Computed values

crystal	symmetry	system	method	remark	result
pyrite-type N2Si	-	Ge incorporated on the Si sublattice, 1 out of 8	mBEEF	-	substitution energy 2.68 eV
orthorhombic ordered Hf2Fe2IrRhAl0.5In1.5	Fmm2	-	PET-OMat-S (machine-learned potential)	-	bulk modulus 170 GPa
monoclinic LaTe4Tl5	C2/m	-	DFT (LDA)	doubtful: it includes the strain energy of another functional's geometry	enthalpy of formation -0.47 eV/atom
TlCrC2O6	R-3	-	MGGAC	-	calculated widest DOS gap near the Fermi level EF 3.075 eV; calculated HOMO-LUMO energy gap ΔEHL 3.075 eV
SrLaCoH6	F-43m	neutral La interstitial, 36-atom cell	r2SCAN+SOC	-	DOS near EF (about ±0.4 eV) 0.181 states/eV per atom; largest local magnetic moment (spin contribution) 1.456 Bohr magnetons; maximum absolute m_orb over all atomic sites 0.047 Bohr magnetons
monoclinic Br2NbS2	C2/m	two-dimensional structure, N = 3 layers	DFT (LDA)	-	calculated bandgap 1.45 eV
Sc2CoAl4Ge2	I4/mmm	-	DFT-PBEsol	-	DOS near EF (about ±0.4 eV) 0.310 states/eV per atom
tetragonal FeInSc2	P4/mmm	(1 1 0) surface, film thickness 4.5 Å	DFT-r2SCAN	-	calculated bandgap 0.00 eV